formula, symmetry, system, functional, remark, substitutional energy [eV]
LaHfNO₂, "I2₁2₁2₁, no. 24", "C dopant on a N site, 1 out of 6", DFT-PBEsol, -, 4.5
Ga₇PAs₅Sb, "P1, no. 1", "Pb dopant on a Ga site (site 3 of 7), 1 out of 14", PBEsol+D3, doubtful: it includes the strain energy of another functional's geometry, 1.5
RbLiZnO₂, "C2/m, no. 12", "Mg dopant on a Zn site, 1 out of 6", PET-OMat-S (machine-learned potential), -, -2.0
Tl₂MoO₄ (thallous molybdate), "C2, no. 5", "W dopant on a Mo site, 1 out of 4", r2SCAN+rVV10, -, -0.6
cubic Laves phase EuPt₂, -, "Fe dopant on a Pt site, 1 out of 16", DFT-HSE06, -, 1.3
1T-hafnium(IV) selenide, -, "Mo dopant on a Hf site, 1 out of 9", SevenNet-l3i5 (machine-learned potential), doubtful: it includes the strain energy of another functional's geometry, 3.0
rock-salt lead monoselenide, "Fm3̄m, no. 225", "Ni dopant on a Pb site, 1 out of 16", DFT-HSE06, doubtful: it includes the strain energy of another functional's geometry, 0.8
Cu₂MnSiS₄, "Pmn2₁, no. 31", "Te dopant on a S site (site 2 of 3), 1 out of 16", SevenNet-0 (machine-learned potential), -, 1.2
Zr6C5O, C2/m, "N substituting for C (site 1 of 3), 1 in 20", DFT-PBEsol, -, -2.1
PtNiCu₂, "I4/mmm, no. 139", "Pd dopant on a Ni site, 1 out of 8", r2SCAN+rVV10, doubtful: it includes the strain energy of another functional's geometry, -0.2
TiW₆, "R3̄m, no. 166", "Hf dopant on a Ti site, 1 out of 4", DFT-HSE06, -, 0.7
Sr₂PtNiO₆, "R3̄, no. 148", "Pd dopant on a Ni site, 1 out of 4", WC, -, 0.8
Be₂ZnSe₃, "Cc, no. 9", "S dopant on a Se site (site 1 of 3), 1 out of 18", PET-OMat-S (machine-learned potential), -, -0.4
Zr5Ga3, P63/mcm, "Ti substituting for Zr (8-fold site), 1 in 20", DFT-PBEsol, -, 0.0
Mg2Sc6C, Fm-3m, "N substituting for C, 1 in 4", SevenNet-0 (machine-learned potential), -, -2.3
FeSi2, P4/mmm, "Sc substituting for Fe, 1 in 8", DFT-r2SCAN, doubtful, 2.4
Ti₄VGe₃, "C2/c, no. 15", "Mo dopant on a vanadium site, 1 out of 4", DFT-PBEsol, -, 0.1
InGa₅S₆, "P3m1, no. 156", "Pb dopant on an In site, 1 out of 4", MACE-MPA-0+D3(BJ) (machine-learned potential), -, 1.2
CsCl₂, "I4/mmm, no. 139", "Sr dopant on a Cs site, 1 out of 10", MACE-MPA-0+D3(BJ) (machine-learned potential), doubtful: the cell's symmetry or starting geometry may have kept it from a lower structure, -2.9
KSe (dipotassium diselenide), "P6̄2m, no. 189", "Cs dopant on a K site (site 1 of 2), 1 out of 18", DFT-HSE06, doubtful: it includes the strain energy of another functional's geometry, 0.2
SnSi5, Cmc21, "Ga substituting for Si (site 2 of 5), 1 in 30", SevenNet-l3i5 (machine-learned potential), -, -0.1
Ir₂PdSn₄, "R3̄m, no. 166", "Zn dopant on a Sn site (6-fold site), 1 out of 16", DFT-PBEsol, -, 1.1
hexagonal pentatitanium trisilicide, -, "Zn dopant on a Si site, 1 out of 18", r2SCAN+rVV10, -, 1.9
AsS₂, "P2₁, no. 4", "Ir dopant on an As site (site 3 of 4), 1 out of 8", r2SCAN-L, doubtful: it includes the strain energy of another functional's geometry, 0.7
Sr3Pd4Bi2Sb2, P-3m1, "Pb substituting for Bi, 1 in 8", DFT-r2SCAN, -, -0.1
tetragonal SrCuO₂, -, "Te dopant on a Cu site, 1 out of 8", DFT-r2SCAN, -, 0.4
fluorite-type PtIn₂, -, "Sn dopant on a Pt site, 1 out of 8", DFT-PBEsol, -, 1.6
In4P2AsSb, I-42m, "Si substituting for As, 1 in 4", revTPSS, doubtful: it includes the strain energy of another functional's geometry, 1.4
CaYAuGe, "F4̄3m, no. 216", "Al dopant on a Ge site, 1 out of 8", optB88-vdW, doubtful: it includes the strain energy of another functional's geometry, 0.6
RuRhPt₂Al₄, "P4mm, no. 99", "Mn dopant on a Ru site, 1 out of 4", DFT-PBEsol, -, 1.4
PtAs, "P3̄m1, no. 164", "Ni dopant on a Pt site, 1 out of 18", DFT-PBEsol, -, 0.6
Heusler TiCu₂Al, -, "Zr dopant on a Ti site, 1 out of 8", DFT-r2SCAN, -, -0.1